Computed values

compound & space group & case & method & result \\
\hline
AlGa$_{2}$N$_{3}$Ti$_{6}$ & #12 & C2/m chemical order, 33% hetero-pairs & DFT-HSE06 & calculated band gap 0.0 eV \\
Al$_{3}$CoIrNiZr$_{3}$ & #174 & +1.2% (0001) biaxial strain & MS0 & calculated band gap 0.0 eV \\
CaCs$_{2}$S$_{4}$Zn$_{2}$ & #12 & [010] axis strained uniaxially by +1% & DFT-r2SCAN & mean electron mass 0.32 m_e \\
CoNi$_{4}$PdPt$_{2}$Si$_{4}$ & #38 & -1% (001) biaxial strain & SOGGA11 & density of states within about 0.4 eV of the Fermi level 0.418 states/eV per atom; energy relative to the unstrained cell 2.421 meV/atom; mean in-plane stress, positive in tension -2.790 GPa \\